DFT results

## Zr2Zn2In (P4/mbm)
r2SCAN results
avg. Bader charge (Zr): 1.28 e
avg. Bader charge (Zn): -1.04 e
avg. Bader charge (In): -0.48 e

## InOF (Fddd)
r2SCAN results
avg. Bader charge (In): 2.06 e
avg. Bader charge (O): -1.27 e
avg. Bader charge (F): -0.79 e

## K2PtPaO6 (Fm-3m)
r2SCAN results
avg. Bader charge (K): 0.85 e
avg. Bader charge (Pt): 1.88 e
avg. Bader charge (Pa): 2.91 e
avg. Bader charge (O): -1.08 e

## FeCoPt6 (P4/mmm)
r2SCAN results
avg. Bader charge (Fe): 1.05 e
avg. Bader charge (Co): 0.78 e
avg. Bader charge (Pt): -0.30 e

## Sr4AgSn3 (Pmm2)
r2SCAN results
avg. Bader charge (Sr): 1.34 e
avg. Bader charge (Ag): -1.26 e
avg. Bader charge (Sn): -1.36 e

## Rb2ZnTe2 (Ibam)
r²SCAN+rVV10 results
avg. Bader charge (Rb): 0.78 e
avg. Bader charge (Zn): 0.55 e
avg. Bader charge (Te): -1.06 e

## Li4ScSbO6 (C2)
r2SCAN results
avg. Bader charge (Li): 0.90 e
avg. Bader charge (Sc): 2.07 e
avg. Bader charge (Sb): 2.99 e
avg. Bader charge (O): -1.45 e

## La3Ni2Ga7 (R-3m)
r2SCAN results
avg. Bader charge (La): 1.25 e
avg. Bader charge (Ni): -0.50 e
avg. Bader charge (Ga): -0.39 e

## C4H9Br3FMnN (P21)
r²SCAN+rVV10 results
avg. Bader charge (N): -1.06 e
avg. Bader charge (H): 0.17 e
avg. Bader charge (Mn): 1.32 e
avg. Bader charge (C): 0.25 e
avg. Bader charge (Br): -0.70 e
avg. Bader charge (F): -0.68 e

## Y5AgAu2 (I4/mcm)
r2SCAN results
avg. Bader charge (Y): 1.43 e
avg. Bader charge (Ag): -2.14 e
avg. Bader charge (Au): -2.45 e

## LiFeVSe3 (P21/m)
r2SCAN results
avg. Bader charge (Li): 0.91 e
avg. Bader charge (Fe): 0.69 e
avg. Bader charge (V): 1.38 e
avg. Bader charge (Se): -1.00 e

## C12H12AuClF6N3P (P-1)
r²SCAN+rVV10 results
avg. Bader charge (F): -0.83 e